| compound | system | method | min. Ni-Al bond distance [Å] | largest bonded Ni–Al distance [Å] | smallest bonded Ni–Ni distance [Å] | maximum bond distance r_max(Ni–Ni) [Å] | d(Ni–C_ads) [Å] |
|---|---|---|---|---|---|---|---|
| bare NiAl(110) | surface Ni atom (bonded to 6 Al and 4 Ni, and to C of the adsorbate; level with the adsorbate-free surface's top heavy atom) beside intact adsorbed hexafluoroacetylacetone (enol), coverage 1.08 per nm² | r²SCAN+rVV10 | 2.45 | 2.56 | 2.85 | 2.99 | 2.01 |